We ran r2SCAN on orthorhombic Hf9Zr4Fe23 [#38] and found that its volume is 15.0 Å³ per atom. When Cs2KAlF6 [P-1] is calculated with r2SCAN, the density is 4.07 g/cm³ and the cohesive energy is 4.53 eV/atom. We ran r2SCAN on rhombohedral RaPoF6 [#166] and found that its formation energy is -3.02 eV per atom. We ran r2SCAN on tetragonal CsScTe2 [#122] and found that its volume is 46.0 Å³ per atom.